First-principles data

crystal  symmetry  system  functional  remark  result
theta-Al2Cu  I4/mcm, no. 140  Ni dopant on an Al site, Ni doping level: 6.25%  r²SCAN  -  DOS near E_F (about ±0.4 eV) 0.327 states/eV per atom
orthorhombic CaAu  Cmcm, no. 63  neutral vacancy on the Au sublattice, supercell of 24 atoms  OFR2  -  DOS near E_F (about ±0.4 eV) 0.539 states/eV per atom
tetragonal PdNiGe  P4/nmm, no. 129  Au dopant on a Pd site, Au doping level: 25%  OFR2  -  DOS near E_F (about ±0.4 eV) 0.397 states/eV per atom
SrRh2B2N  I4/mmm  neutral B vacancy, 30-atom cell  HISS  -  DOS near E_F (about ±0.4 eV) 0.231 states/eV per atom
Sr3Sn5  Cmcm  In substituting for Sn (11-fold site), 1 in 20  HSE06  -  DOS near E_F (about ±0.4 eV) 0.357 states/eV per atom
monoclinic PtAu2Cu3  C2/m, no. 12  neutral vacancy on the Cu sublattice (next to 6 Au, 4 Cu and 2 Pt), supercell of 36 atoms  r²SCAN  -  DOS near E_F (about ±0.4 eV) 0.303 states/eV per atom
tetragonal YCu2Sb2S2O4  I4/mmm, no. 139  -  r²SCAN+D3(BJ)  -  DOS near E_F (about ±0.4 eV) 0.285 states/eV per atom
Co2AgCu2  P3m1  Zn substituting for Co (site 4 of 4), 8.33% Zn  PBEsol  -  DOS near E_F (about ±0.4 eV) 0.676 states/eV per atom; spin polarization near the Fermi level -46.82 %; total magnetic moment per cell 17.33 μB; maximum spin magnetic moment on a single atom 1.657 μB
cubic HfFe4Al  F-43m, no. 216  neutral vacancy on the Fe sublattice, supercell of 24 atoms  r²SCAN  -  DOS near E_F (about ±0.4 eV) 0.709 states/eV per atom; spin polarization near the Fermi level -31.64 %; total magnetic moment per cell 30.86 μB; maximum spin magnetic moment on a single atom 2.528 μB
orthorhombic Mg6ZnGa  Amm2, no. 38  neutral vacancy on the Zn sublattice, supercell of 32 atoms  LDA  -  DOS near E_F (about ±0.4 eV) 0.355 states/eV per atom
rhombohedral NiB2VO6  R-3, no. 148  Au dopant on a Ni site, sublattice concentration 1/4  r²SCAN  not the ground state; doubtful: the cells may differ in a second way, such as a distortion that only some of them made, so their differences needn't come from the stated change  DOS near E_F (about ±0.4 eV) 0.117 states/eV per atom; spin polarization near the Fermi level 88.62 %
MgYAu2  P63/mmc  Pb substituting for Mg, 1 in 8  HSEsol  -  DOS near E_F (about ±0.4 eV) 0.425 states/eV per atom
rhombohedral VTa3NbC5  R3m, no. 160  neutral vanadium-on-Nb antisite defect, supercell of 40 atoms  r²SCAN+D3(BJ)-ATM+SOC  -  DOS near E_F (about ±0.4 eV) 0.376 states/eV per atom
tetragonal Hf3In4  P4/mbm, no. 127  Y dopant on a Hf site (10-fold site), sublattice concentration 1/12  PBEsol  -  DOS near E_F (about ±0.4 eV) 0.653 states/eV per atom
V8Ni  I4/mmm  -  PBEsol  -  DOS near E_F (about ±0.4 eV) 1.169 states/eV per atom
tetragonal YIrAl4Si2  P4/mmm, no. 123  Pd dopant on an Ir site, sublattice concentration 1/4  HSE06  -  DOS near E_F (about ±0.4 eV) 0.242 states/eV per atom